Q: What does r²SCAN give for AgPdRhTi (Pmmm, #47) (remark: without LO-TO splitting)?
A: The highest zone-center phonon frequency is 234 cm⁻¹.

Task: estimate the GGA-PBEsol result for Al₅GaP₆ (Pmm2, #25) (remark: without LO-TO splitting).
Answer: highest zone-center phonon frequency 454 cm⁻¹